Calculated properties

Calculations on Zn$_3$S$_2$Te (space group #119) (-0.5% uniaxial strain along [001]) with r2SCAN-L yield an energy relative to the unstrained cell of 0.307 meV/atom and a uniaxial stress, positive in tension of -0.227 GPa. With CHGNet 0.3.0+D3(BJ) (machine-learned potential), we obtain for SC16 GaAs (space group Pa-3) (+2.25% biaxial strain in the (111) plane, other dimensions held) an energy relative to the unstrained cell of 7.290 meV/atom and a mean in-plane stress, positive in tension of 1.958 GPa. With SCAN+rVV10, we obtain for GeC (space group #166) (-1.5% biaxial strain in the (0001) plane) an energy relative to the unstrained cell of 8.331 meV/atom and a mean in-plane stress, positive in tension of -7.621 GPa. Calculations on ordered AlP$_{0.25}$As$_{0.75}$ (space group #160) (+2% biaxial strain in the (0001) plane) with GFN1-xTB (tight binding) yield an energy relative to the unstrained cell of 6.997 meV/atom and a mean in-plane stress, positive in tension of 2.518 GPa. With PBEsol, we obtain for ZnAlBO$_4$ (space group #82) (-1.6% biaxial strain in the (001) plane) an energy relative to the unstrained cell of 2.924 meV/atom and a mean in-plane stress, positive in tension of -2.879 GPa. Calculations on ordered Sn$_{0.5}$Ge$_{0.5}$O$_2$ (space group #119) (-2.4% biaxial strain in the (001) plane) with SG4 yield an energy relative to the unstrained cell of 11.18 meV/atom and a mean in-plane stress, positive in tension of -5.990 GPa. With LAK, we obtain for ordered Sn$_{0.125}$Ge$_{0.25}$Si$_{0.625}$ (space group #111) (-1% uniaxial strain along [001]) an energy relative to the unstrained cell of 0.851 meV/atom and a uniaxial stress, positive in tension of -1.152 GPa. Calculations on L12 Pt$_3$In (+3.6% uniaxial strain along [001]) with r2SCAN+SOC (remark: doubtful) yield an energy relative to the unstrained cell of 9.962 meV/atom. Calculations on alpha′-Ag3In (space group Pm-3m) (-0.5% uniaxial strain along [111]) with WC (remark: doubtful: the k-mesh, or the interpolation on it, may be too coarse) yield an energy relative to the unstrained cell of 0.038 meV/atom and a uniaxial stress, positive in tension of -0.326 GPa. Calculations on WC-type RuB (-1% biaxial strain in the (10-10) plane) with PET-OMAD-S (machine-learned potential) yield an energy relative to the unstrained cell of 4.059 meV/atom and a mean in-plane stress, positive in tension of -6.543 GPa. With MACE-MPA-0+D3(BJ) (machine-learned potential), we obtain for α-quartz GeO$_2$ (+4.5% shear strain between [1-100] and [11-20]) an energy relative to the unstrained cell of 1.863 meV/atom and a shear stress of 0.966 GPa. Calculations on zinc telluride (ZnTe) (-1% biaxial strain in the (001) plane) with mBEEF yield an energy relative to the unstrained cell of 0.524 meV/atom and a mean in-plane stress, positive in tension of -0.614 GPa. Calculations on strontium platinum hydride (Sr$_2$PtH$_4$) (space group #139) (-2% biaxial strain in the (001) plane) with LDA+SOC yield an energy relative to the unstrained cell of 3.792 meV/atom and a mean in-plane stress, positive in tension of -2.308 GPa. Calculations on AgSc$_2$AsSe$_2$ (space group #119) (+2% uniaxial strain along [100]) with vdW-DF3-opt2 yield an energy relative to the unstrained cell of 0.774 meV/atom and a uniaxial stress, positive in tension of 0.442 GPa. With CHGNet 0.3.0 (machine-learned potential), we obtain for intermetallic TaNb$_2$Cr$_2$Mo (space group #65) (-2.4% biaxial strain in the (010) plane) an energy relative to the unstrained cell of 17.09 meV/atom and a mean in-plane stress, positive in tension of -7.814 GPa. With rVV10, we obtain for delafossite AgAlO$_2$ (space group #166) (-1.6% biaxial strain in the (0001) plane) an energy relative to the unstrained cell of 7.133 meV/atom and a mean in-plane stress, positive in tension of -6.082 GPa. With r2SCAN, we obtain for ordered Al$_{0.5}$Ga$_{0.5}$N (space group #160) (-0.8% biaxial strain in the (0001) plane) an energy relative to the unstrained cell of 2.180 meV/atom and a mean in-plane stress, positive in tension of -4.057 GPa. Calculations on B3 MgSe (-1.5% biaxial strain in the (110) plane) with SCAN yield an energy relative to the unstrained cell of 3.242 meV/atom and a mean in-plane stress, positive in tension of -1.249 GPa. With LDA, we obtain for gallium telluride (Ga$_2$Te$_3$) (space group #109) (+0.75% biaxial strain in the (001) plane) an energy relative to the unstrained cell of 0.682 meV/atom and a mean in-plane stress, positive in tension of 0.470 GPa. Calculations on Sr$_2$AsI (space group #166) (-1.5% uniaxial strain along [1-100]) with CHGNet 0.3.0+D3(BJ) (machine-learned potential) yield an energy relative to the unstrained cell of 0.414 meV/atom and a uniaxial stress, positive in tension of -0.274 GPa. Calculations on tetragonal SrTiO$_3$ (space group #140) (+2% uniaxial strain along [100], other dimensions held) with PET-MAD-S 1.6 (machine-learned potential) yield an energy relative to the unstrained cell of 4.530 meV/atom and a uniaxial stress, positive in tension of 6.001 GPa. With PBEsol, we obtain for ordered SnS$_{0.25}$Se$_{0.75}$ (space group #166) (-3.6% uniaxial strain along [1-100]) an energy relative to the unstrained cell of 5.861 meV/atom and a uniaxial stress, positive in tension of -2.012 GPa. With rigid-ion Morse (force field), we obtain for rutile SnO$_2$ (+2.4% uniaxial strain along [100], other dimensions held) an energy relative to the unstrained cell of 6.349 meV/atom and a uniaxial stress, positive in tension of 6.940 GPa. With PET-MAD-S 1.6 (machine-learned potential), we obtain for Ge$_3$Si$_2$C (space group #119) (+1% biaxial strain in the (001) plane) an energy relative to the unstrained cell of 1.881 meV/atom and a mean in-plane stress, positive in tension of 1.656 GPa. With r2SCAN, we obtain for Ag$_2$TeI$_4$ (space group #87) (-0.8% biaxial strain in the (100) plane) an energy relative to the unstrained cell of 0.432 meV/atom and a mean in-plane stress, positive in tension of -0.235 GPa. With r2SCAN, we obtain for tetragonal SrHfO3 (space group I4/mcm) (+3% biaxial strain in the (100) plane) an energy relative to the unstrained cell of 25.15 meV/atom and a mean in-plane stress, positive in tension of 9.346 GPa. With SCAN, we obtain for aluminum niobium oxide (AlNbO$_4$) (space group #65) (-3% uniaxial strain along [100]) an energy relative to the unstrained cell of 19.39 meV/atom and a uniaxial stress, positive in tension of -20.02 GPa. Calculations on lithium tantalum oxide (Li$_7$TaO$_6$) (space group #146) (-2.4% biaxial strain in the (0001) plane) with PBEsol yield an energy relative to the unstrained cell of 6.285 meV/atom and a mean in-plane stress, positive in tension of -4.752 GPa. Calculations on ordered MgSe$_{0.5}$Te$_{0.5}$ (space group #156) (-1.5% biaxial strain in the (0001) plane) with PBEsol yield an energy relative to the unstrained cell of 2.786 meV/atom and a mean in-plane stress, positive in tension of -1.014 GPa. Calculations on kesterite-type Cu$_2$ZnSnSe$_4$ (+2% biaxial strain in the (001) plane) with r2SCAN+D3(BJ)-ATM yield an energy relative to the unstrained cell of 4.035 meV/atom and a mean in-plane stress, positive in tension of 1.392 GPa. Calculations on Ru (-3% uniaxial strain along [11-20]) with r2SCAN (remark: doubtful) yield an energy relative to the unstrained cell of 21.95 meV/atom. With r2SCAN+rVV10, we obtain for 2H-MoTe$_2$ (space group #194) (-0.5% uniaxial strain along [0001]) an energy relative to the unstrained cell of 0.125 meV/atom and a uniaxial stress, positive in tension of -0.216 GPa.